formula, space group, case, method, result
CdMgS2, Pmn21, uniaxially strained by +2.4% along [001], r2SCAN, "energy relative to the unstrained cell 1.331 meV/atom; uniaxial stress, positive in tension 0.775 GPa"
CaZn3SeTe3, R3m, +1.6% equibiaxial strain in (0001), r2SCAN, "energy relative to the unstrained cell 3.964 meV/atom; mean in-plane stress, positive in tension 1.276 GPa"
H6O2ICl, R3m, -1% biaxial strain in the (0001) plane, rVV10, "energy relative to the unstrained cell 0.244 meV/atom; mean in-plane stress, positive in tension -0.280 GPa"
Ba3Au2Zn2As4, P-3m1, uniaxially strained by -1.5% along [1-100], r2SCAN, "energy relative to the unstrained cell 1.524 meV/atom; uniaxial stress, positive in tension -1.355 GPa"